| formula | case | method | remark | result |
|---|---|---|---|---|
| (2×2)-O_hcp/Ru(0001) at θ_O = 0.25 | surface Ru atom (bonded to 9 Ru, and to Cl of the adsorbate; 1.2 Å below the adsorbate-free surface's top heavy atom; one of 2 alike) beside intact adsorbed HfCl4, surface coverage 0.99 nm⁻² | r²SCAN ΔSCF on r²SCAN+rVV10 geometries | its lab check passed, but had no case like this | Ru 3d5/2 BE (vs. EF, one-point calibration to experiment) 279.68 eV; binding energy offset of the ruthenium 3d5/2 photoemission peak from the substrate's own peak -0.31 eV; initial-state contribution to the substrate-referenced ruthenium 3d5/2 binding-energy shift -0.27 eV; final-state term of ΔEB(Ru 3d5/2) relative to the substrate peak -0.04 eV |
| bare RuAl (110) substrate | surface Ru atom (bonded to 6 Al and 4 Ru, and to N of the adsorbate; 0.2 Å above the adsorbate-free surface's top heavy atom) beside reacted N2O (split into N2 (on Ru) and O (on Al and Ru)), surface coverage 1.00 nm⁻² | PBEsol ΔSCF on r²SCAN+rVV10 geometries | its lab check passed, but had no case like this; its calibration, in a metal, may not carry over; other products may be lower | Ru 3d5/2 BE (vs. EF, one-point calibration to experiment) 279.12 eV |